First-principles data

Compound; Symmetry; Case; Theory; Remark; Result
Ca₃HgO₂(O₂)₂; C2; -; r2SCAN for the defects, against the other code's G0W0 band edges; -; "p-type Fermi-level pinning energy relative to the G₀W₀ valence band maximum 0.37 eV; n-type pinning energy below the G0W0 conduction band minimum 1.06 eV"
Cs₃FeMo₂(SO₄)₆; P3̄; -; r2SCAN+U; the magnetic order is undecided; "maximum local magnetic moment 4.08 Bohr magnetons; spontaneous magnetization 0.02 T; E(lowest non-FM order) − E(FM) -9 meV per magnetic atom"
La3Ni8P8; P4/mmm; -; r²SCAN; -; atomic volume 16 A^3/atom
TlRh₂O₄; R3̄m; nonmagnetic calculation; r²SCAN; -; "ρ_calc 7.51 g cm⁻³; cohesive energy (E_coh) 4.36 eV/atom; density of states at the Fermi energy 0.389 per eV per atom"